Calculated properties

When an In atom (bonded to 6 O; 3.02 Å from the defect) at interstitial H (charge -1; as a hydroxyl; nearest metals In at 2.4 Å, Zn at 2.5 Å, Ga at 2.6 Å, Zn at 2.9 Å and In at 3.0 Å) in amorphous form of InGaZnO4 is calculated with LAK on r2SCAN geometries (remark: such values missed their lab check, which had only other elements; a learned potential made the glass; the structure isn't a minimum in HSE06; it may ionize in a larger cell; metals trap two of the electrons, and in HSE06 such forms are almost never as stable as charge +1), the quadrupole coupling constant C_Q of ¹¹⁵In is -266 MHz.
When an In atom (bonded to 6 O; 2.78 Å from the defect) at interstitial H (charge -1; as a hydroxyl; nearest metals In at 2.5 Å, In at 2.6 Å, In at 2.7 Å, Zn at 2.8 Å and In at 2.8 Å) in amorphous 3:1:1 indium-gallium-zinc oxide is calculated with DFT-r2SCAN (remark: such values missed their lab check, which had only other elements; a learned potential made the glass; metals trap two of the electrons, and in HSE06 such forms are almost never as stable as charge +1; includes a lasting rearrangement of the glass), the quadrupole coupling constant C_Q of ¹¹⁵In is -240 MHz and the ηQ is 0.41.
We ran LAK on r2SCAN geometries on an In atom (bonded to 5 O and 1 H; to 5 O without the defect; 1.88 Å from the defect) at interstitial H (charge -1; as H on metal; nearest metals Zn at 1.8 Å, In at 1.9 Å, Zn at 2.4 Å, In at 3.3 Å and Zn at 3.4 Å) in amorphous 2:1:2 indium-gallium-zinc oxide (remark: such values missed their lab check, which had only other elements; a learned potential made the glass; usually not the lowest form at this charge) and found that its quadrupole coupling constant C_Q of ¹¹⁵In is 225 MHz.
We ran LAK on r2SCAN geometries on an In atom (bonded to 5 O at 2.02 to 2.21 Å) in amorphous 3:1:2 indium-gallium-zinc oxide (melt-quench model no. 5, without defects) (remark: such values missed their lab check, which had only other elements; a learned potential made the glass) and found that its quadrupole coupling constant C_Q of ¹¹⁵In is 143 MHz.
We ran HSE06 on r2SCAN geometries on an In atom (bonded to 6 O; 3.97 Å from the defect) at interstitial H (charge -1; as a hydroxyl; nearest metals Ga at 2.5 Å, Zn at 2.7 Å, In at 2.7 Å, Zn at 3.1 Å and In at 3.2 Å) in amorphous 4:1:1 indium-gallium-zinc oxide (remark: such values missed their lab check, which had only other elements; a learned potential made the glass; it may ionize in a larger cell; metals trap two of the electrons, and in HSE06 such forms are almost never as stable as charge +1) and found that its quadrupole coupling constant C_Q of ¹¹⁵In is -243 MHz.
When an In atom (bonded to 5 O; 3.45 Å from the defect) at interstitial H (charge -1; as H on metal; nearest metals In at 1.8 Å, Ga at 2.0 Å, Ga at 2.6 Å, Zn at 2.8 Å and In at 3.4 Å) in amorphous 5:1:3 indium-gallium-zinc oxide is calculated with HSE06 on r2SCAN geometries (remark: such values missed their lab check, which had only other elements; a learned potential made the glass; usually not the lowest form at this charge; the sign means little, as η is near 1), the quadrupole coupling constant C_Q of ¹¹⁵In is -157 MHz.
When an In atom (bonded to 5 O; 2.71 Å from the defect) at interstitial H (charge -1; as a hydroxyl; nearest metals Ga at 2.3 Å, In at 2.5 Å, In at 2.7 Å, In at 2.7 Å and In at 2.9 Å) in amorphous oxide of In and Ga in the atomic ratio 1:1 is calculated with DFT-r2SCAN (remark: such values missed their lab check, which had only other elements; a learned potential made the glass; metals trap two of the electrons, and in HSE06 such forms are almost never as stable as charge +1), the quadrupole coupling constant C_Q of ¹¹⁵In is -194 MHz and the ηQ is 0.88.
When an In atom (bonded to 5 O at 2.04 to 2.36 Å) in amorphous In2O3 (defect-free, quenched sample 1) is calculated with LAK on r2SCAN geometries (remark: such values missed their lab check, which had only other elements; a learned potential made the glass), the quadrupole coupling constant C_Q of ¹¹⁵In is -282 MHz.
We ran DFT-r2SCAN on an In atom (bonded to 5 O; 3.65 Å from the defect) at an O vacancy (charge 0; the missing O was bonded to 1 In, 1 Ga and 2 Zn; nearest metals Ga at 1.7 Å, In at 1.8 Å, Zn at 1.9 Å, Zn at 2.8 Å and Zn at 2.9 Å) in amorphous In-Ga-Zn oxide (In:Ga:Zn = 5:1:6) (remark: such values missed their lab check, which had only other elements; a learned potential made the glass) and found that its quadrupole coupling constant C_Q of ¹¹⁵In is 222 MHz and its ηQ is 0.47.
We ran DFT-r2SCAN on an In atom (bonded to 5 O at 2.10 to 2.32 Å) in amorphous 10:1:1 indium-gallium-zinc oxide (melt-quench model no. 4, without defects) (remark: such values missed their lab check, which had only other elements; a learned potential made the glass) and found that its quadrupole coupling constant C_Q of ¹¹⁵In is -115 MHz and its ηQ is 0.11.
When an In atom (with a share of the trapped electrons; neighbours O at 2.04, 2.18 and 2.31 Å; nearest metal In at 2.71 Å; 3.06 Å from the defect) at interstitial H (charge -1; as a hydroxyl; nearest metals Zn at 2.2 Å, In at 2.6 Å, Zn at 2.9 Å, In at 3.1 Å and In at 3.1 Å) in amorphous oxide of In and Zn in the atomic ratio 2:1 is calculated with DFT-r2SCAN (remark: such values missed their lab check, which had only other elements; a learned potential made the glass; the structure isn't a minimum in HSE06; it may ionize in a larger cell; metals trap two of the electrons, and in HSE06 such forms are almost never as stable as charge +1; includes a lasting rearrangement of the glass), the quadrupole coupling constant C_Q of ¹¹⁵In is -431 MHz and the ηQ is 0.65.